| compound | functional | remark | mass per unit volume [g/cm³] | mean coordination | mean bond distance [Å] | per-atom formation energy [eV per atom] |
|---|---|---|---|---|---|---|
| Fe59P23Si18 glass | r2SCAN meta-GGA | a learned potential made the glass | 6.337 | 10.852 | 2.512 | -0.134 |